Computed values

Calculations on the ThCr2Si2-type SrCo2P2(101) surface (7.1 Å thin film) with DFT (PBE) (remark: doubtful: it includes the strain energy of another functional's geometry) yield a surface energy of 1.05 J m⁻².
Calculations on the WMo(010) surface in Cmmm (18.0 Å thin film) with MACE-MPA-0 (machine-learned potential) yield a surface energy of 3.03 J m⁻².
Calculations on the TeS3(111) surface in Im-3m (9.6 Å thin film) with rSCAN (remark: doubtful: it includes the strain energy of another functional's geometry) yield a surface energy of -0.26 J m⁻².
With DFT (PBEsol), we obtain for the InGaAlAs3(010) surface in Cm (8.3 Å thin film) (remark: doubtful: it includes the strain energy of another functional's geometry) a surface energy of 0.65 J m⁻².